Simulation summary

[HSE06] diamond-cubic germanium, carbon-nitrogen pair (C_Ge–N_Ge), at the measured lattice, charge -2, spin 1/2, about C1 symmetry, nucleus: Ge with 4 Ge at 2.46 to 2.52 Å, 5.59 Å from the atom with the most spin (remark: probably depends on the cell's size; the isotropic part lacks core polarization): ⁷³Ge principal hyperfine coupling constant of smallest magnitude = -13.3 MHz, ⁷³Ge hyperfine principal value A_2 (ordered by magnitude) = -13.4 MHz, principal ⁷³Ge HFCC of greatest magnitude = -18.0 MHz